1. Ge1 Pd1 Pt1 [P6₃mc, No. 186], neutral native Pt interstitial (Ptᵢ), 36-atom host supercell, chemical potentials taken from the elemental phases: PET-OMat-S (machine-learned potential) formation enthalpy 2.06 eV
2. As2 B3 In1 P2 [Amm2, No. 38], neutral antisite P on the As sublattice (PAs), 72-atom host supercell, chemical potentials taken from the elemental phases: r2SCAN+D3(BJ)-ATM+SOC (remark: doubtful: it includes the strain energy of another functional's geometry) formation enthalpy -0.47 eV
3. Hf1 O4 W1(100) [P4/nmm, No. 129], 7.1 Å thick film: r2SCAN+rVV10 (remark: doubtful: it includes the strain energy of another functional's geometry) specific surface energy 1.45 J m⁻²
4. Be1 S2 Zn1(010) [Pmc2₁, No. 26], 18.8 Å thick film: HSEsol E_vac − E_CBM 2.48 eV
5. NbCo2Al3 [P4/mmm], (110) surface, 6.0 Å film: MS-PBEl (remark: doubtful: it includes the strain energy of another functional's geometry) specific surface energy 2.32 J m⁻²
6. Ge6 Ti2 V1(001) [C222, No. 21], 20.0 Å thick film: DFT (PBEsol) mean density of states in a window of roughly ±0.2 eV centred on EF 0.556 states/eV per atom
7. Pd3 Rh1 Sc4 [P4/mmm, No. 123]: PET-MAD-S 1.6 (machine-learned potential) stiffness matrix element C44 44.29 GPa, isotropic Poisson ratio (VRH) 0.332, longitudinal sound speed in the polycrystalline material 4.782 km/s, vt (polycrystal) 2.397 km/s, Debye temperature from elastic wave velocities 308.2 K
8. ordered Na₀.₅Li₀.₅O [P6₃/mmc, No. 194]: DFT (r2SCAN) formation energy from the elements -1.39 eV per atom
9. Hf1 Nb1 Sn1 [I4/mmm, No. 139]: PET-OMAD-S (machine-learned potential) V/N 20.5 Å³/atom
10. B1 C2 La1 Y1 [I4mm, No. 107]: DFT-LDA mean density of states in a window of roughly ±0.2 eV centred on EF 0.310 states/eV per atom
11. Ca3 Ga2 Ge4 [C2/m, No. 12]: PET-MAD-S 1.6 (machine-learned potential) V/N 22.2 Å³/atom
12. La1 Mg5 Y2(100) [I4/mmm, No. 139], 13.2 Å thick film: DFT (PBEsol) E_vac − EF 3.51 eV